SiH3 on an otherwise clean Mo(110) surface (molecularly adsorbed at 0.89 per nm²) was studied in vdW-DF2 (remark: at best metastable, as a reacted form is lower in r2SCAN+rVV10), where its shortest bond from adsorbate Si to surface Mo equals 2.56 Å.